Q: What does DD-PBE0 on HSE06 geometries give for a pair made of H in an interstitial position and W substituting for Hf in monoclinic HfO2 (charge +1, spin 1, about C1 symmetry, nucleus: O with 1 W at 2.12 Å and 3 Hf at 2.15 to 2.27 Å, 2.12 Å from the atom with the most spin)?
A: The ¹⁷O Fermi contact term is -0.56 MHz, the anisotropic ¹⁷O hyperfine coupling constant b (A∥ = a + 2b) is -2.78 MHz, the nuclear quadrupole coupling constant of ¹⁷O is -1.84 MHz and the N↑ − N↓ in the atom's Voronoi cell is 0.060 electrons.

Q: What does DD-PBE0 on HSE06 geometries give for Tc substituting for Si in α-quartz SiO2 (charge -1, spin 2, about C2 symmetry, nucleus: O with 1 Si at 1.57 Å and 1 Tc at 1.93 Å, 1.93 Å from the atom with the most spin, mean of 2 alike)?
A: The ¹⁷O Fermi contact term is -7.30 MHz, the anisotropic ¹⁷O hyperfine coupling constant b (A∥ = a + 2b) is 1.99 MHz, the nuclear quadrupole coupling constant of ¹⁷O is -3.70 MHz and the N↑ − N↓ in the atom's Voronoi cell is 0.142 electrons.

Q: What does r²SCAN on HSE06 geometries give for Ca on Al's site next to interstitial H in α-Al2O3 (R-3c) (charge -1, spin 1/2, about C1 symmetry, nucleus: O with 4 Al at 1.86 to 1.98 Å and 1 H at 2.06 Å, 2.06 Å from the atom with the most spin, the higher in isotropic coupling's size of 2 such) (remark: this charge is never the stable one; in a test radical the isotropic part was over 25% off the all-electron value)?
A: The ¹⁷O Fermi contact term is -39.4 MHz and the anisotropic ¹⁷O hyperfine coupling constant b (A∥ = a + 2b) is -8.99 MHz.

Q: What does DD-PBE0 on HSE06 geometries give for Pt on Ti's site in tetragonal SrTiO3 (I4/mcm) (charge +1, spin 1/2, about C1 symmetry, nucleus: O with 1 Pt at 1.95 Å, 1 Ti at 2.01 Å and 2 Sr at 2.65 to 2.69 Å, 1.95 Å from the atom with the most spin) (remark: some of the distortion may be the host's own)?
A: The ¹⁷O Fermi contact term is -4.71 MHz, the anisotropic ¹⁷O hyperfine coupling constant b (A∥ = a + 2b) is -14.8 MHz, the nuclear quadrupole coupling constant of ¹⁷O is -6.79 MHz and the N↑ − N↓ in the atom's Voronoi cell is 0.091 electrons.

Q: What does DD-PBE0 on HSE06 geometries give for W substituting for Zr in monoclinic ZrO2 (P21/c) (charge +1, spin 1/2, about C1 symmetry, nucleus: O with 1 W at 2.04 Å and 3 Zr at 2.19 to 2.33 Å, 2.04 Å from the atom with the most spin)?
A: The ¹⁷O Fermi contact term is 1.01 MHz, the anisotropic ¹⁷O hyperfine coupling constant b (A∥ = a + 2b) is -3.46 MHz, the nuclear quadrupole coupling constant of ¹⁷O is -2.29 MHz and the N↑ − N↓ in the atom's Voronoi cell is 0.024 electrons.

Task: estimate the hybrid DFT (HSE06) result for B on Si's site next to B on Si's site in Si2N2O (Cmc21) (charge -1, spin 1/2, about C1 symmetry, nucleus: O with 1 B at 1.46 Å and 1 Si at 1.61 Å, 2.47 Å from the atom with the most spin).
Answer: ¹⁷O Fermi contact term -21.7 MHz, anisotropic ¹⁷O hyperfine coupling constant b (A∥ = a + 2b) -5.12 MHz, nuclear quadrupole coupling constant of ¹⁷O -6.68 MHz, EFG asymmetry parameter η 0.18, N↑ − N↓ in the atom's Voronoi cell 0.029 electrons and Ns↑ − Ns↓ in the atom's PAW sphere 0.003 electrons

Task: estimate the PBEsol on HSE06 geometries result for a pair made of Sb substituting for Sn and Ga substituting for Sn in tetragonal rutile SnO2 (charge +1, spin 1/2, about Cs symmetry, nucleus: O with 1 Ga at 2.16 Å and 2 Sn at 2.18 to 2.21 Å, with the most spin).
Answer: ¹⁷O Fermi contact term -17.8 MHz, anisotropic ¹⁷O hyperfine coupling constant b (A∥ = a + 2b) -65.6 MHz, nuclear quadrupole coupling constant of ¹⁷O -2.87 MHz and N↑ − N↓ in the atom's Voronoi cell 0.460 electrons

Task: estimate the DD-PBE0 on HSE06 geometries result for a pair made of Be substituting for Ga and Al substituting for Ga in beta-Ga2O3 (C2/m) (charge 0, spin 1/2, on the Ga site with 4 O at a mean 1.84 Å and the Ga site with 6 O at a mean 2.00 Å, about C1 symmetry, nucleus: O with 1 Be at 1.60 Å and 2 Ga at 1.83 to 1.94 Å, 2.7 Å from the atom with the most spin, the lower in isotropic coupling's size of 2 such).
Answer: ¹⁷O Fermi contact term -2.98 MHz, anisotropic ¹⁷O hyperfine coupling constant b (A∥ = a + 2b) -3.76 MHz, nuclear quadrupole coupling constant of ¹⁷O 5.62 MHz and N↑ − N↓ in the atom's Voronoi cell 0.019 electrons

Q: What does PBEsol on HSE06 geometries give for N on P's site next to O on P's site in zinc-blende InP (F-43m) (charge 0, spin 1/2, about Cs symmetry, nucleus: O with 3 In at 2.19 to 2.20 Å, part of the defect, 3.15 Å from the atom with the most spin)?
A: The ¹⁷O Fermi contact term is -98.2 MHz, the anisotropic ¹⁷O hyperfine coupling constant b (A∥ = a + 2b) is -4.64 MHz, the nuclear quadrupole coupling constant of ¹⁷O is 5.19 MHz and the N↑ − N↓ in the atom's Voronoi cell is 0.074 electrons.

Q: What does PBEsol on HSE06 geometries give for Zn substituting for Y in bixbyite Y2O3 (charge -2, spin 1/2, on the Y site with 6 O at a mean 2.28 Å, about C1 symmetry, nucleus: O with 1 Zn at 2.01 Å and 3 Y at 2.23 to 2.29 Å, 2.01 Å from the atom with the most spin) (remark: this charge is never the stable one)?
A: The ¹⁷O Fermi contact term is -55.2 MHz, the anisotropic ¹⁷O hyperfine coupling constant b (A∥ = a + 2b) is -9.71 MHz, the nuclear quadrupole coupling constant of ¹⁷O is -2.30 MHz and the N↑ − N↓ in the atom's Voronoi cell is 0.073 electrons.

Task: estimate the DD-PBE0 on HSE06 geometries result for F on O's site next to Y on Hf's site in HfZrO4 (Pc) (polar orthorhombic phase, Hf and Zr in alternate (001) planes, charge +1, spin 1/2, on the O site with 2 Hf and 1 Zr at a mean 2.11 Å, about C1 symmetry, nucleus: O with 2 Zr at 2.09 to 2.16 Å and 1 Hf at 2.16 Å, 2.73 Å from the atom with the most spin) (remark: a lower, rearranged state exists).
Answer: ¹⁷O Fermi contact term -6.14 MHz, anisotropic ¹⁷O hyperfine coupling constant b (A∥ = a + 2b) -6.82 MHz, nuclear quadrupole coupling constant of ¹⁷O 0.78 MHz and N↑ − N↓ in the atom's Voronoi cell 0.039 electrons

Task: estimate the r²SCAN on HSE06 geometries result for Ge on In's site next to Zn on In's site in bixbyite In2O3 (Ia-3) (charge +1, spin 1/2, on the In site with 6 O at a mean 2.18 Å and the In site with 6 O at a mean 2.19 Å, about C1 symmetry, nucleus: O with 1 Zn at 2.04 Å and 3 In at 2.24 to 2.27 Å, 2.61 Å from the atom with the most spin) (remark: a lower, rearranged state exists; in a test radical the isotropic part was over 25% off the all-electron value).
Answer: ¹⁷O Fermi contact term -46.0 MHz and anisotropic ¹⁷O hyperfine coupling constant b (A∥ = a + 2b) -36.3 MHz